| Crystal | Symmetry | System | Method | Remark | Formation enthalpy [eV/atom] | measured |
|---|---|---|---|---|---|---|
| In2AgCuTe4 | Pm | (1,1) superlattice | PET-OMat-S (machine-learned potential) | - | -0.2 | - |
| CrIrCo | P21/m | - | PBEsol | - | -0.1 | - |
| RuAlTi | Pmma | m/n superlattice, m = 2, n = 2 | HSE06 | - | -0.6 | - |
| WMoVSi<sub>3</sub>C<sub>6</sub> | P3m1 | m/n superlattice, m = 2, n = 2 | OFR2 | doubtful: it includes the strain energy of another functional's geometry | 0.1 | - |
| Mo2IrCo | I4/mmm | - | r2SCAN+rVV10 | - | -0.1 | - |
| PtFe<sub>2</sub>Nb | P4/mmm | - | PET-OMat-S (machine-learned potential) | - | -0.3 | - |
| chalcopyrite cadmium silicon phosphide | - | - | vdW-DF-C09 | doubtful: it includes the strain energy of another functional's geometry | -0.2 | formation enthalpy -108.8 kJ/mol |
| cobalt monoboride (CoB) | Pnma | - | HSE06 | - | -0.1 | - |
| GaAlTe<sub>2</sub> | P4/nmm | m/n superlattice, m = 4, n = 4 | HSE06 | doubtful: it includes the strain energy of another functional's geometry | -0.3 | - |
| Hf2Zn | I4/mmm | - | WC | doubtful: it includes the strain energy of another functional's geometry | -0.2 | - |
| manganese disulfide (MnS<sub>2</sub>) | P-3m1 | - | rev-vdW-DF2 | - | -0.7 | MnS2 (hauerite, Pa-3): formation enthalpy -223.8 kJ/mol (298 K) |
| PdTeS | P212121 | - | vdW-DF3-opt2 | doubtful: it includes the strain energy of another functional's geometry | -0.3 | - |
| GaCoFeGe | P4/nmm | m/n superlattice, m = 1, n = 1 | MACE-MPA-0 (machine-learned potential) | - | -0.1 | - |
| Ti4ZnRh | P4/nmm | 2 + 2 superlattice | LDA | doubtful: it includes the strain energy of another functional's geometry | -0.4 | - |
| Ga<sub>2</sub>Co<sub>2</sub>Mn<sub>2</sub>TiZr | P-4m2 | m/n superlattice, m = 1, n = 1 | PBEsol | - | -0.3 | - |
| InZrHfN | P2/c | m/n superlattice, m = 2, n = 2 | vdW-DF2 | doubtful: it includes the strain energy of another functional's geometry | -0.9 | - |
| IrFeRh<sub>6</sub> | P-3m1 | m/n superlattice, m = 2, n = 2 | MACE-MPA-0 (machine-learned potential) | - | 0.0 | - |
| Fe<sub>3</sub>MnZr<sub>2</sub>Hf<sub>2</sub> | P4mm | m/n superlattice, m = 2, n = 2 | PBEsol | - | -0.2 | - |
| NiCoPdPt<sub>3</sub>Si<sub>6</sub> | Pm | - | LDA | doubtful: it includes the strain energy of another functional's geometry | -0.6 | - |
| AlSc<sub>2</sub> | P6<sub>3</sub>/mmc | - | r2SCAN | - | -0.4 | - |
| Ge<sub>2</sub>Po<sub>2</sub>TeS | Pm | m/n superlattice, m = 1, n = 1 | HSE06 | doubtful: it includes the strain energy of another functional's geometry | 0.0 | - |
| Cu<sub>4</sub>Pd<sub>6</sub>ZnMg | P-3m1 | m/n superlattice, m = 1, n = 1 | LDA | doubtful: it includes the strain energy of another functional's geometry | -0.3 | - |
| In2Se | R-3m | - | PBEsol | - | -0.3 | - |
| LiLaSrSTe<sub>2</sub> | Cmcm | - | PBEsol | - | -1.6 | - |